Simulation summary

formula; space group; case; experiment; theory; remark; result
GaN (gallium(III) nitride); -; two-dimensional structure; -; PBEsol+D3; -; calculated E_gap 2.0 eV
ScPO4 (scandium orthophosphate); I-4, no. 82; -; -; r2SCAN; doubtful; effective mass of electrons 0.68 m_0
Ru2NiAl3; Pmmm; -; -; rev-vdW-DF2; -; calculated E_gap 0.0 eV
Nb2Mo2SSe7; P3m1, no. 156; -0.5% (0001) biaxial strain; -; PBE+D3(BJ); -; relative change in the (0001) interplanar spacing 0.170 %
Sr2ScBiO6; P4/mmm, no. 123; cell parameters taken from Sr2ScNbO6; -; HSE06; doubtful: the step to a band edge, which was taken from another method's bands, may not hold here; calculated E_gap 0.9 eV
KSn3P3; Pnma; -3.6% uniaxial strain along [010]; -; PBE; doubtful; effective mass of electrons 0.35 m_0
SnSiO4; P2; at 6 GPa; -; PBEsol; -; volume 11 A^3/atom
PdPtGeSi; Pm, no. 6; cell parameters taken from NiPtGeSi; -; r2SCAN; -; N(EF) 0.215 states/eV per atom
Ba6GeN2Te; P-6m2, no. 187; -1% (0001) biaxial strain; -; HSE06@PBE; doubtful: the step to a band edge, which was taken from another method's bands, may not hold here; calculated E_gap 0.6 eV
TaNbN2; Pmm2, no. 25; Pmm2 atomic arrangement with 33% mixed pairs; -; PBE; -; "ρ 11.46 g/cm^3; mean NN distance 2.229 Å; lattice constant a 2.891 Å; unit-cell edge length b 2.956 Å; c 15.36 Å"
TlO4Cl; F-43m, no. 216; +0.75% (110) biaxial strain; -; HSE06@PBE; -; calculated minimum direct band gap 6.207 eV
zinc-blende BeS; F-43m; -; band gap 5.5 eV; GW (G0W0 from PBE); -; calculated E_gap 4.6 eV
InSe (indium monoselenide); -; two-dimensional structure, strained -1.5% along both in-plane axes; -; PET-OMat-S (machine-learned potential); -; "energy relative to the unstrained structure 3.259 meV per atom; average in-plane stress (tensile positive) -0.988 N/m"
Ni7Ge2Si2; P3m1, no. 156; -; -; WC; -; DOS within ~0.4 eV of EF 0.512 states/eV per atom
MoReS4; P-6m2, no. 187; -; -; r2SCAN; -; total magnetic moment per atom 0.2 μB per atom
In4SiO8; C2/m; -; -; r2SCAN; doubtful; mh* (harmonic average over directions) 6.891 m_0
IrO2 (iridium dioxide); -; two-dimensional structure, strained +1% along both in-plane axes; -; PBEsol; -; "DOS within ~0.2 eV of EF 0.862 states/eV per atom; energy relative to the unstrained structure 3.684 meV per atom; average in-plane stress (tensile positive) 1.981 N/m"
δ-niobium mononitride; -; cell parameters taken from ZrN; -; AM05; doubtful; average electron speed at the Fermi level 7.294 10⁵ m/s
ThAsTe; P4/nmm; -; -; PET-OMat-S (machine-learned potential); -; bulk elastic modulus 71 GPa
AlBAs2; C2/m, no. 12; -; -; r2SCAN; -; DOS within ~0.2 eV of EF 0.071 states/eV per atom
PbZnSe2; P6_3mc, no. 186; -; -; PET-MAD-S 1.6 (machine-learned potential); without LO-TO splitting; ω_max(Γ) 209 1/cm
BaPbZr2O6; Amm2; at 9 GPa; -; r2SCAN; -; calculated minimum direct band gap 4.407 eV
chalcopyrite MgSnAs2; -; -; -; revPBE; -; calculated minimum direct band gap 0.329 eV
L12 Ni3Fe; Pm-3m; -; -; PBEsol; doubtful; average electron speed at the Fermi level 3.184 10⁵ m/s
ZnSe (zinc(II) selenide); P6_3mc, no. 186; cell parameters taken from ZnS; unstrained ZnSe (zincblende, F-43m): band gap 2.67 eV; HSE06@PBE; -; calculated E_gap 2.9 eV
Sb3AsSe3; R3m, no. 160; -; -; HSE06; -; calculated E_gap 1.3 eV
3R-molybdenum disulphide; -; -; MoS2 (P63/mmc): electron mass 0.85 m_e (approximate, electron-doped surface layer, density of order 1e13 cm-2, ARPES); PBE+D3(BJ); -; effective mass of electrons 0.62 m_0
Cd4SSeTe2; P3m1, no. 156; [0001] axis strained uniaxially by +1%; -; optB88-vdW; -; "energy relative to the unstrained structure 0.472 meV per atom; σ (uniaxial, tension positive) 0.470 GPa"
Nb8AsP7; C2; +1.5% biaxial strain in the (001) plane; -; PET-MAD-S 1.6 (machine-learned potential); -; "energy relative to the unstrained structure 8.275 meV per atom; average in-plane stress (tensile positive) 5.389 GPa"
Sn2SbNbO6; Amm2, no. 38; -; -; PBE; -; effective mass of electrons 0.39 m_0
Ge3Si5C4; Pm, no. 6; pressure: 5 GPa; -; PBE; -; DOS within ~0.4 eV of EF 0.177 states/eV per atom
InF3 (indium(III) fluoride); Pm-3m, no. 221; -3.6% (001) biaxial strain, out-of-plane dimension fixed; -; MACE-MPA-0 (machine-learned potential); -; "energy relative to the unstrained structure 36.88 meV per atom; average in-plane stress (tensile positive) -9.891 GPa"